First-principles data

DFT (PBEsol) gives Bi2WO6 (space group C2/m, monoclinic) a m_h* (harmonic average over directions) of 1.942 m₀.